reduced-density amorphous InGaZnO<sub>4</sub> (ρ = 5.53 g cm⁻³), O atom (neighbours In at 2.12 Å (which has 4 O), In at 2.13 Å (5 O), In at 2.16 Å (5 O), Zn at 2.29 Å (4 O); 2.56 Å from the defect) at interstitial H (charge -1; as H on metal; nearest metals Zn at 1.6 Å, In at 2.0 Å, Zn at 3.2 Å, Zn at 3.3 Å and In at 3.7 Å) by HSE06 on r²SCAN geometries (remark: such values missed their lab check; a learned potential made the glass; usually not the lowest form at this charge) → electric quadrupole coupling constant C_Q of the O-17 nucleus 4.27 MHz, quadrupolar asymmetry parameter η<sub>Q</sub> 0.57